Simulation summary

With DFT-PBEsol, we obtain for an Y$_{3}$PtAl$_{3}$Si$_{2}$(10$\bar{1}$0) slab (space group P$\bar{6}$2m, #189) (5.9 Å thin film) an average nearest-neighbor distance of 2.708 Å, a distance between the top and bottom atomic planes of the slab of 4.892 Å and a shortest interatomic distance of 2.611 Å. With DFT-HSE06, we obtain for a Ba$_{2}$SiO$_{2}$S$_{2}$(010) slab (space group P2$_{1}$/m, #11) (6.1 Å thin film) an average nearest-neighbor distance of 2.017 Å, a distance between the top and bottom atomic planes of the slab of 3.831 Å and a shortest interatomic distance of 1.609 Å. Calculations on a CuAl$_{2}$Se$_{4}$(101) slab (space group I$\bar{4}$2m, #121) (9.5 Å thin film) with DFT-r2SCAN yield an average nearest-neighbor distance of 2.337 Å, a distance between the top and bottom atomic planes of the slab of 8.917 Å and a shortest interatomic distance of 2.281 Å. With DFT-r2SCAN, we obtain for a TaMo$_{3}$CN(100) slab (space group Imm2, #44) (8.5 Å thin film) an average nearest-neighbor distance of 2.083 Å, a distance between the top and bottom atomic planes of the slab of 6.919 Å and a shortest interatomic distance of 2.013 Å. With DFT-PBEsol, we obtain for a RuCo$_{2}$Ni$_{2}$(100) slab (space group C2/m, #12) (7.2 Å thin film) an average nearest-neighbor distance of 2.408 Å, a distance between the top and bottom atomic planes of the slab of 6.223 Å and a shortest interatomic distance of 2.383 Å. Calculations on a LaRhGa(11$\bar{2}$0) slab (space group P6$_{3}$/mmc, #194) (8.7 Å thin film) with DFT-r2SCAN yield an average nearest-neighbor distance of 2.632 Å, a distance between the top and bottom atomic planes of the slab of 7.147 Å and a shortest interatomic distance of 2.419 Å. Calculations on a LaPdCuSn$_{2}$(010) slab (space group P2$_{1}$/m, #11) (11.1 Å thin film) with DFT-r2SCAN yield an average nearest-neighbor distance of 2.745 Å, a distance between the top and bottom atomic planes of the slab of 9.529 Å and a shortest interatomic distance of 2.545 Å. Calculations on an In$_{2}$Se$_{5}$(100) slab (space group I4/m, #87) (7.3 Å thin film) with DFT-r2SCAN yield an average nearest-neighbor distance of 2.500 Å, a distance between the top and bottom atomic planes of the slab of 6.969 Å and a shortest interatomic distance of 2.369 Å. With DFT-r2SCAN, we obtain for a Co$_{5}$Cu$_{2}$(11$\bar{2}$0) slab (space group R$\bar{3}$m, #166) (4.9 Å thin film) an average nearest-neighbor distance of 2.365 Å, a distance between the top and bottom atomic planes of the slab of 3.628 Å and a shortest interatomic distance of 2.323 Å. With DFT-r2SCAN, we obtain for the (010) surface of YTaN2 (space group Pnma) (4.8 Å film) an average nearest-neighbor distance of 2.049 Å, a distance between the top and bottom atomic planes of the slab of 3.311 Å and a shortest interatomic distance of 1.924 Å. Calculations on a Rh$_{2}$Co$_{3}$Ni(11$\bar{2}$0) slab (space group P3m1, #156) (3.9 Å thin film) with DFT-PBEsol yield an average nearest-neighbor distance of 2.340 Å, a distance between the top and bottom atomic planes of the slab of 2.556 Å and a shortest interatomic distance of 2.214 Å. With DFT-PBEsol, we obtain for a NpPt(010) slab (space group Cmcm, #63) (5.1 Å thin film) an average nearest-neighbor distance of 2.891 Å, a distance between the top and bottom atomic planes of the slab of 2.642 Å and a shortest interatomic distance of 2.879 Å. Calculations on the (11-20) surface of Ti4GaC2S (space group P-6m2) (7.8 Å film) with DFT-r2SCAN yield an average nearest-neighbor distance of 2.181 Å, a distance between the top and bottom atomic planes of the slab of 7.169 Å and a shortest interatomic distance of 2.018 Å. Calculations on a Cd$_{3}$SeTe$_{2}$(010) slab (space group Cc, #9) (13.5 Å thin film) with DFT-HSE06 yield an average nearest-neighbor distance of 2.691 Å, a distance between the top and bottom atomic planes of the slab of 11.83 Å and a shortest interatomic distance of 2.596 Å. Calculations on a Pt$_{2}$NiCu$_{5}$(11$\bar{2}$0) slab (space group R3m, #160) (6.6 Å thin film) with DFT-r2SCAN yield an average nearest-neighbor distance of 2.460 Å, a distance between the top and bottom atomic planes of the slab of 5.346 Å and a shortest interatomic distance of 2.403 Å. With DFT-PBEsol, we obtain for a (100) film of HfTiV2O8 (about 10 Å thick (on the ordered crystal's own axes), with S for the outermost O) an average nearest-neighbor distance of 1.956 Å, a thickness between the outermost atoms of 10.48 Å and a distance from a substituted site to the nearest host atom in the film of 2.363 Å. Calculations on a (100) slab of MnCo$_{4}$Ni$_{4}$ (approximately 11 Å thick, indexed in the ordered unit cell, with Fe on the outermost Ni sites) with DFT-PBEsol yield an average nearest-neighbor distance of 2.403 Å, a thickness between the outermost atoms of 9.915 Å and a distance from a substituted site to the nearest host atom in the film of 2.400 Å. With DFT-r2SCAN, we obtain for a Rh$_{6}$Al$_{2}$B(111) slab (space group Fm$\bar{3}$m, #225) (4.5 Å thin film) an average nearest-neighbor distance of 2.140 Å, a distance between the top and bottom atomic planes of the slab of 2.253 Å and a shortest interatomic distance of 2.011 Å. With DFT-r2SCAN, we obtain for a Rb$_{3}$NiO$_{2}$(100) slab (space group P4$_{2}$/mnm, #136) (6.2 Å thin film) an average nearest-neighbor distance of 2.184 Å, a distance between the top and bottom atomic planes of the slab of 4.561 Å and a shortest interatomic distance of 1.698 Å. Calculations on the (11-20) surface of Ba2AgSi (space group R3m) (4.6 Å film) with DFT-r2SCAN yield an average nearest-neighbor distance of 2.900 Å, a distance between the top and bottom atomic planes of the slab of 2.417 Å and a shortest interatomic distance of 2.530 Å. With DFT-r2SCAN, we obtain for a Ti$_{6}$C$_{5}$(110) slab (space group C2/m, #12) (8.7 Å thin film) an average nearest-neighbor distance of 2.026 Å, a distance between the top and bottom atomic planes of the slab of 7.791 Å and a shortest interatomic distance of 1.953 Å. With DFT-PBEsol, we obtain for an Au$_{8}$Zn$_{2}$Sn(100) slab (space group C2/m, #12) (14.1 Å thin film) an average nearest-neighbor distance of 2.658 Å, a distance between the top and bottom atomic planes of the slab of 12.58 Å and a shortest interatomic distance of 2.525 Å. With DFT-r2SCAN, we obtain for a KNaNbOF$_{5}$(100) slab (space group P4/nmm, #129) (8.9 Å thin film) an average nearest-neighbor distance of 2.046 Å, a distance between the top and bottom atomic planes of the slab of 8.577 Å and a shortest interatomic distance of 1.721 Å. Calculations on a ScAuGa(11$\bar{2}$0) slab (space group P6$_{3}$/mmc, #194) (4.4 Å thin film) with DFT-r2SCAN yield an average nearest-neighbor distance of 2.746 Å, a distance between the top and bottom atomic planes of the slab of 2.651 Å and a shortest interatomic distance of 2.708 Å. With DFT-r2SCAN, we obtain for a PtNi$_{5}$Al$_{6}$(010) slab (space group Cmmm, #65) (18.5 Å thin film) an average nearest-neighbor distance of 2.466 Å, a distance between the top and bottom atomic planes of the slab of 16.65 Å and a shortest interatomic distance of 2.384 Å. With DFT-HSE06, we obtain for an YScIn$_{2}$N$_{4}$(010) slab (space group P2$_{1}$/m, #11) (8.3 Å thin film) an average nearest-neighbor distance of 2.189 Å, a distance between the top and bottom atomic planes of the slab of 6.726 Å and a shortest interatomic distance of 2.058 Å. With HSE06+D3, we obtain for a two-dimensional structure of indium monotelluride (InTe) (space group R$\bar{3}$m, #166) (1-layer-thick film) an average nearest-neighbor distance of 2.815 Å, a thickness between the outermost atoms of 5.506 Å and a lattice parameter along the a axis of 4.328 Å. With DFT-HSE06, we obtain for a MgCd$_{5}$Te$_{6}$(010) slab (space group Cm, #8) (13.7 Å thin film) an average nearest-neighbor distance of 2.795 Å, a distance between the top and bottom atomic planes of the slab of 12.02 Å and a shortest interatomic distance of 2.771 Å. Calculations on the (010) surface of silver(II,III) oxide (Ag$_{3}$O$_{4}$) (space group P2$_{1}$/c, #14) (13.8 Å thin film) with DFT-r2SCAN yield an average nearest-neighbor distance of 2.021 Å, a distance between the top and bottom atomic planes of the slab of 12.44 Å and a shortest interatomic distance of 1.987 Å. With DFT-HSE06, we obtain for a ScInS$_{2}$(11$\bar{2}$0) slab (space group R$\bar{3}$m, #166) (3.7 Å thin film) an average nearest-neighbor distance of 2.589 Å, a distance between the top and bottom atomic planes of the slab of 1.985 Å and a shortest interatomic distance of 2.445 Å. Calculations on the (10-10) surface of Sc3NiAu2 (space group P-3m1) (12.1 Å film) with DFT-r2SCAN yield an average nearest-neighbor distance of 2.713 Å, a distance between the top and bottom atomic planes of the slab of 10.77 Å and a shortest interatomic distance of 2.488 Å. Calculations on the (110) surface of MoRuAl (space group I4mm) (6.2 Å film) with DFT-r2SCAN yield an average nearest-neighbor distance of 2.544 Å, a distance between the top and bottom atomic planes of the slab of 4.484 Å and a shortest interatomic distance of 2.508 Å.